{"formula": "sodium rubidium thallium fluoride (NaRb2TlF6)", "sg": "R-3, no. 148", "xc": "SevenNet-0 (machine-learned potential)", "volume [Å³/atom]": 18.0}
{"formula": "K2 S3 Se1 Si1 Sr1", "sg": "P1, no. 1", "xc": "TASK", "calculated smallest direct gap [eV]": 4.540}
{"formula": "Ta-W-Mo compound TaWMo4", "sg": "Cmmm, no. 65", "case": "(010) plane strained biaxially by -3%", "xc": "HSE06 hybrid DFT", "remark": "without LO-TO splitting", "maximum zone-center phonon frequency (no LO-TO splitting) [1/cm]": 302}
{"formula": "potassium thallium lead chloride (KTlPb2Cl6)", "sg": "R3, no. 146", "xc": "DFT (PBEsol)", "directional harmonic mean hole mass ⟨1/mh*⟩⁻¹ [m_0]": 0.496, "arithmetic mean of the Voigt and Reuss shear moduli [GPa]": 5.59, "isotropic Young's modulus in the Voigt–Reuss–Hill (VRH) scheme [GPa]": 15.46, "c11 [GPa]": 34.14, "c12 [GPa]": 23.48}
{"formula": "lanthanum oxide", "sg": "R-3c, no. 167", "xc": "r2SCAN meta-GGA", "structural energy difference relative to the P-3m1 form [meV/atom]": 50.62}
{"formula": "Zr-Au compound ZrAu", "sg": "P4/nmm, no. 129", "xc": "r²SCAN+rVV10", "remark": "doubtful: it includes the strain energy of another functional's geometry", "E_f [eV per atom]": -0.62}
{"formula": "Cu2ScAlSe4", "sg": "I-42m", "case": "+1.5% biaxial strain in the (001) plane", "xc": "PET-MAD-S 1.6 (machine-learned potential)", "strain energy Es [meV/atom]": 1.919, "mean in-plane stress (negative in compression) [GPa]": 0.891}
{"formula": "BaSr5SSe3Te2", "sg": "Cm", "case": "-2.4% uniaxial strain along [100]", "xc": "r2SCAN meta-GGA", "strain energy Es [meV/atom]": 5.091, "longitudinal stress in uniaxial tension (+) or compression (−) [GPa]": -2.082}
{"formula": "Ge4CuSSe4", "sg": "R3m", "xc": "DFT (PBEsol)", "volumetric mass density [g/cc]": 5.562, "⟨dNN⟩ [angstrom]": 2.534, "lattice parameter a [angstrom]": 3.791, "c-axis lattice parameter [angstrom]": 50.52, "mean distance d_avg of the 3 nearest atoms from the Cu site [angstrom]": 2.201}
{"formula": "Al3PAsSb", "sg": "Cm", "case": "at 0.5 GPa", "xc": "r2SCAN meta-GGA", "lattice parameter a [angstrom]": 13.50, "lattice constant b [angstrom]": 4.071, "c-axis lattice parameter [angstrom]": 5.755, "volumetric mass density [g/cc]": 3.581, "⟨dNN⟩ [angstrom]": 2.434, "shortest As nearest-neighbour distance [angstrom]": 2.456}
{"formula": "HfZrO4", "sg": "Cmmm", "case": "at 9 GPa", "xc": "DFT-LDA", "volume [Å³/atom]": 11.9}
{"formula": "V-Ru-Zn compound VRu2Zn", "sg": "P4/mmm, no. 123", "case": "[110] axis strained uniaxially by -1.5%", "xc": "MS-B86bl", "N(E) within ~0.2 eV of EF [states/eV per atom]": 0.659, "Fermi-surface average of vF [10⁵ m/s]": 3.635, "strain energy Es [meV/atom]": 3.105, "longitudinal stress in uniaxial tension (+) or compression (−) [GPa]": -4.838}